DFT results

amorphous In-Ga-O with In:Ga = 1:5, Ga atom (bonded to 4 O; 3.15 Å from the defect) at interstitial H (charge -1; as H on metal; nearest metals Ga at 1.5 Å, In at 2.5 Å, Ga at 2.8 Å, Ga at 2.9 Å and Ga at 3.2 Å) by DFT-r2SCAN (remark: not checked against measurements; a learned potential made the glass; usually not the lowest form at this charge; without the cell's charged background, about 0.2 eV higher per unit of positive charge; with the core hole its sign may differ) => initial-state Ga 1s core-level shift (CLS) from the mean Ga binding energy in the defect-free film 0.22 eV, Ga 1s binding energy shift without final-state effects, relative to the same atom in the absence of the defect 0.15 eV
alpha-quartz GeO2 (P3121), Mg on Ge's site, charge +1, spin 3/2, about C2 symmetry by DD-PBE0 on HSE06 geometries (remark: a lower, rearranged state exists; the ground state is unsure) => summed spin population Σρ(Ge) -0.04 electrons, summed spin population Σρ(Mg) -0.01 electrons, summed spin population Σρ(O) 3.06 electrons